Simulation summary

orthorhombic barium lead zirconium oxide (BaPbZr2O6) in #44 by DFT-r2SCAN => cell parameter a 5.921 Å, unit-cell edge length b 8.336 Å, lattice parameter c 5.991 Å, calculated density 6.996 g/cc, average distance from each atom to its closest neighbor 2.164 Å
tetragonal ordered Ga0.4Al0.6Sb in #119 by DFT-r2SCAN => cell parameter a 4.360 Å, lattice parameter c 30.74 Å, calculated density 4.712 g/cc, average distance from each atom to its closest neighbor 2.666 Å
rhombohedral RuPt2Al4 intermetallic in #166, -2% axial strain in the [0001] direction by DFT-r2SCAN => cell parameter a 4.235 Å, lattice parameter c 20.18 Å, calculated density 9.519 g/cc, average distance from each atom to its closest neighbor 2.517 Å, shortest bond length from Ru to its first coordination sphere 2.577 Å, maximum first-shell bond length around ruthenium 2.961 Å
rhombohedral ordered BeMgSe1.5Te0.5 in #160 by DFT-r2SCAN => cell parameter a 3.990 Å, lattice parameter c 40.31 Å, calculated density 3.865 g/cc, average distance from each atom to its closest neighbor 2.374 Å, shortest bond length from Te to its first coordination sphere 2.671 Å, maximum first-shell bond length around tellurium 2.744 Å
rhombohedral Na3TeO3F3 in #146, at p = 3 GPa by DFT-HSE06 => cell parameter a 5.606 Å, calculated density 3.901 g/cc, average distance from each atom to its closest neighbor 2.018 Å, ΔV/V_0 -5.697 %
rhombohedral hafnium sulfide (HfS2) in #166 by rVV10 => cell parameter a 3.671 Å, lattice parameter c 17.91 Å, calculated density 5.781 g/cc, average distance from each atom to its closest neighbor 2.569 Å; vs observed: HfS2 (P-3m1): density 6.03 g/cm³
ZrTi5C6 in P4/mmm by DFT-PBEsol => cell parameter a 3.095 Å, lattice parameter c 13.06 Å, calculated density 5.343 g/cc, average distance from each atom to its closest neighbor 2.131 Å
monoclinic Ti2TaW5 intermetallic in #12, +3% (001) biaxial strain by DFT-r2SCAN => cell parameter a 5.692 Å, unit-cell edge length b 9.257 Å, lattice parameter c 5.387 Å, calculated density 14.98 g/cc, average distance from each atom to its closest neighbor 2.691 Å, shortest bond length from Ta to its first coordination sphere 2.694 Å